r2SCAN gives Sc$_4$GeAsTe$_2$ (P2/m) an atomic volume of 23.1 A^3/atom.
MACE-MPA-0+D3(BJ) (machine-learned potential) gives InGa$_3$Al$_4$As$_8$ (R3m) an atomic volume of 23.4 A^3/atom.
WC gives full-Heusler Co$_2$FeAl ((110)-plane biaxial strain: +2.4%) an atomic volume of 11.6 A^3/atom.
EAM (force field) gives ZrFeCo$_4$ (F$\bar{4}$3m) ((001)-plane biaxial strain: -3.6%) an atomic volume of 12.2 A^3/atom.
HSE06 gives PdNiGe$_2$ (P2$_1$/m) (under an applied pressure of 3 GPa) an atomic volume of 14.3 A^3/atom.
PET-OMat-S (machine-learned potential) predicts that Cu$_2$GaAlSe$_4$ (Aem2) ((001)-plane biaxial strain: +3.6%) has an atomic volume of 23.1 A^3/atom.
r2SCAN gives Hf2TiVO8 (Pmm2) (at 3 GPa) an atomic volume of 12.3 A^3/atom.
PBEsol predicts that Pb$_2$Si$_5$C$_5$Sn$_2$ (R3m) has an atomic volume of 16.6 A^3/atom.